crystal  space group  case  functional  result
Ir<sub>3</sub>Hg<sub>2</sub>Zn  P4/mmm  -  r²SCAN  shear modulus G 52 GPa; elastic modulus (E) 143 GPa
manganous oxide  P6<sub>3</sub>/mmc  transition: Néel  r2SCAN+U fit to orders, mean field  MFA antiferromagnetic transition temperature T_N by energy-mapping analysis 229 K